formula  space group  case  functional  remark  result
monoclinic HfO2  P21/c  W on Hf's site next to interstitial O, charge +1, spin 1/2, about C1 symmetry, nucleus: O with 3 Hf at 2.05 to 2.11 Å, 4.35 Å from the atom with the most spin  PBEsol on HSE06 geometries  this charge is never the stable one  isotropic ¹⁷O hyperfine coupling a -5.14 MHz; axial ¹⁷O hyperfine coupling b (A∥ = a + 2b) -4.24 MHz; net spin on the atom (in its Voronoi cell) 0.026 electrons
gas-phase ligand transfer PtH(CH3)(1,5-cod) + AlH3 → PtH2(1,5-cod) + AlH2(CH3)  -  cod: 1,5-cyclooctadiene  ωB97M-V//ωB97X-D3(BJ)  -  Eckart tunneling factor at the highest transition state (100 °C) 1; Eckart tunneling factor at the highest transition state (200 °C) 1; Eckart tunneling factor at the highest transition state (300 °C) 1; Eckart tunneling factor at the highest transition state (400 °C) 1
zincblende indium monophosphide  #216  C-for-P substitution adjacent to a C-for-P substitution (CP–CP), charge +1, spin 1/2, about Cs symmetry, nucleus: C with 1 C at 1.26 Å and 3 In at 2.34 to 2.57 Å, part of the defect, 5.12 Å from the atom with the most spin  HSE  this charge is never the stable one  isotropic ¹³C hyperfine coupling a -1.06 MHz; axial ¹³C hyperfine coupling b (A∥ = a + 2b) 0.00 MHz; net spin on the atom (in its Voronoi cell) -0.001 electrons; net p spin on the atom (in its PAW sphere) -0.001 electrons
Ge(100)-(2×1) with one OH and one H on each dimer, all OH on the same side of the dimer row, after replacing 1.6 OH per nm² by F  -  surface area of 1.28 nm² per cell  r²SCAN+rVV10  this method missed its lab check on level shifts  shift of the vacuum level from the unmodified surface (against the potential deep in the slab) 0.53 eV
wurtzite-structure AlN containing 25 at.% zinc and 25 at.% germanium relative to total cations  -  stress-free, one Al24Zn12Ge12N48 SQS, homogeneous ferroelectric reversal along the path through the layered-hexagonal nonpolar reference  r²SCAN  the same calculation in r2SCAN+rVV10 missed its lab check; real films switch at far lower fields  intrinsic coercive field from the path's steepest slope (forward) 42.8 MV/cm; intrinsic coercive field from the path's steepest slope (backward) 40.8 MV/cm
C  Fd-3m  Mg on C's site next to O on C's site, charge 0, spin 1, about Cs symmetry, nucleus: O with 2 C at 1.42 Å and 1 Mg at 1.73 Å, part of the defect, 2.08 Å from the atom with the most spin  PBEsol on HSE06 geometries  the ground state is unsure  isotropic ¹⁷O hyperfine coupling a -92.2 MHz; axial ¹⁷O hyperfine coupling b (A∥ = a + 2b) -7.50 MHz; quadrupole coupling eQVzz/h of ¹⁷O -11.8 MHz; net spin on the atom (in its Voronoi cell) 0.104 electrons
bare β-Si3N4 (10-10) surface  -  N atom (bonded to 2 C and Hf, and to Si of the surface; one of 2 alike) of intact adsorbed Hf(NMe2)4, θ = 0.76 nm⁻²  HSE06 ΔSCF on r²SCAN+rVV10 geometries  not checked against measurements; at best metastable, as a reacted form is lower; a bond of the surface opens  core-level N 1s binding-energy shift (relative to N bonded to 2 C and Hf in gaseous Hf(NMe2)4) 3.15 eV
4H-SiC  P63mc  F on C's site next to Si on C's site, 4H polytype, charge 0, spin 1/2, on the quasi-cubic site of C and the quasi-cubic site of C, about C1 symmetry, nucleus: Si with 4 Si at 2.17 to 2.21 Å, part of the defect, 3.51 Å from the atom with the most spin  PBEsol on HSE06 geometries  -  net spin on the atom (in its Voronoi cell) 0.016 electrons
V_O near the a-La2O3/a-SiO2 interface  -  d_int = 6.1 Å (in a-La2O3, from interface #1)  r²SCAN  one site in one model; the glass itself may hold the carrier; includes a wider rearrangement of the stack; the same calculation in HSE06 missed its lab check  transition level above valence band of amorphous La2O3 (+1/-1) 3.20 eV
HfN  Fm-3m  free-standing 1.8 nm thick (100) film, 8 atomic layers, 300 K, current along [001]  PBEsol + non-self-consistent spin-orbit coupling on rescaled r²SCAN geometries  not checked against measurements  ballistic conductance per width 20.9 G₀/nm; ballistic conductance per cross-sectional area 0.901 ×10¹⁵ S/m²; ratio to the bulk's ballistic conductance per area 0.859; ratio to the bulk's conductivity (at the same constant relaxation time) 0.754
GaAlAs2 (P-4m2) with Cd on 6.25% of the Ga sites (6.8×10²⁰ cm⁻³)  -  ordered alloy, periodic array of neutral dopants, at the undoped r2SCAN lattice  r²SCAN  the same calculation in HSE06 missed its lab check  change from spin-orbit coupling in the optical effective mass (undoped host with as many holes in rigid bands) 23 %
amorphous oxide of Ga and Zn in the atomic ratio 1:2  -  Zn atom (bonded to 5 O; 3.12 Å from the defect) at an O vacancy holding two H (charge 0; as two H on metals; the missing O was bonded to 1 Ga and 3 Zn; nearest metals Zn at 2.0 Å, Ga at 2.2 Å, Zn at 2.3 Å, Zn at 2.3 Å and Ga at 3.3 Å)  HSE06 on r²SCAN geometries  such values missed their lab check; a learned potential made the glass  quadrupole coupling C_Q of ⁶⁷Zn 12.0 MHz
NiCl2* on Ni/Si-terminated NiSi(111) with Si* preadsorbed at 2.6 nm⁻²  -  in-plane cell area 1.16 nm²  r²SCAN+rVV10//rev-vdW-DF2  the same calculation in rev-vdW-DF2 missed its lab check on clean surfaces; it may split as it lands  adsorption energy (negative if bound) -3.43 eV; change in adsorption energy from the clean surface (positive if weaker) 0.63 eV
ordered Mg0.5Zn0.5O  #26  N in an interstitial position (N(i)), ordered phase of the alloy  r²SCAN with HSE06 band edges  a lower state may be missing  zero phonon line (hole capture at charge 0) 2.36 eV; relaxation energy (hole capture at charge 0) 0.96 eV; mean phonon energy (hole capture at charge 0) 83 meV; lower bound on the Huang Rhys factor (hole capture at charge 0) 11.5; classical barrier to nonradiative capture (hole capture at charge 0) 0.51 eV; emission width at 300 K (hole capture at charge 0) 0.69 eV
the gas-phase ligand exchange ZnCl2 + SiH(CH3)3 → ZnHCl + SiCl(CH3)3  -  -  CCSD(T)//ωB97X-D3(BJ)  not checked against measurements; its basis overbinds saddles with such heavy atoms, so the barrier is probably too low  activation enthalpy at 298 K (from separated reactants, singlet path) 76.7 kJ/mol
cleavage of Hf-O in Hf(OH)3-OZr(OH)3 (cluster model for doped/mixed HfO2) by H3PO4, in water  -  3 extra explicit H2O, [etchant] = 1 M, incoming ligand coordinates to the metal first  PBE0-D3(BJ)/SMD//B3LYP-D4  this method missed its lab check; the metal has fewer neighbors than in many solids, so may react far more easily than its film; the metal may hold too few waters; ωB97M-V's barriers on metals are below measured ones; forms with a further bridge, which can be much lower, were left out  Gibbs energy barrier at 25 °C (largest rise from the reactants or any minimum reached first, even off the path) 57.3 kJ/mol; log10 of the Eyring rate per bond in s⁻¹ (25 °C, 1 mol/L of etchant) 2.7